crystal	theory	result
Cu Σ3(110) twist GB (form 2) with S_i (site 3) + Cu vacancy (tight site)	PET-MAD (a learned potential)	segregation energy normalized by the number of defects -0.838 eV; grain boundary energy (GBE) 0.503 J/m^2; excess volume per unit area 0.820 Å
(20-21) grain boundary in ruthenium with sulfur occupying interstitial position 3	PET-MAD (a learned potential)	segregation energy normalized by the number of defects 0.0162 eV; grain boundary energy (GBE) 0.834 J/m^2; excess volume per unit area 0.605 Å
Σ13(134) grain boundary in Cu with S in hole 1 and O in hole 2 and O for its roomy atom	PET-MAD (a learned potential)	segregation energy normalized by the number of defects -0.951 eV; grain boundary energy (GBE) -0.49 J/m^2; excess volume per unit area 1.27 Å
a Σ5(310) grain boundary in Cu with C in hole 1	PET-MAD (a learned potential)	segregation energy normalized by the number of defects -0.598 eV; grain boundary energy (GBE) 0.471 J/m^2; excess volume per unit area 0.434 Å
Ru (10-11) GB with C_i at site 1 in a 2× cell	PET-MAD (a learned potential, grain ang: 18, relaxed ang: 12)	segregation energy normalized by the number of defects -0.451 eV; grain boundary energy (GBE) 0.128 J/m^2; excess volume per unit area 0.241 Å
a Σ5(310) grain boundary in Mo with C in hole 2	DFT (r2SCAN)	segregation energy normalized by the number of defects -2.49 eV; grain boundary energy (GBE) -0.703 J/m^2; excess volume per unit area 0.431 Å
a Σ5 twist (100) grain boundary in Mo, second form, with S in hole 1	PET-MAD (a learned potential)	segregation energy normalized by the number of defects -2.32 eV; grain boundary energy (GBE) 1.53 J/m^2; excess volume per unit area 0.372 Å
cobalt Σ19(331) boundary with N incorporated interstitially at position no. 1	PET-OMATPES (a learned potential)	segregation energy normalized by the number of defects -0.65 eV; grain boundary energy (GBE) 0.607 J/m^2; excess volume per unit area 0.405 Å
Σ19(116) Cu GB (variant 2) with O_i at site 1	r2SCAN (relaxing)	segregation energy normalized by the number of defects -0.941 eV; grain boundary energy (GBE) 0.461 J/m^2; excess volume per unit area 0.339 Å; RA product 0.3245 fΩ m²
Si-doped Cu Σ11(113) GB (tight substitutional site, 2× cell)	PET-MAD (a learned potential)	segregation energy normalized by the number of defects -0.0107 eV; grain boundary energy (GBE) 0.339 J/m^2; excess volume per unit area 0.708 Å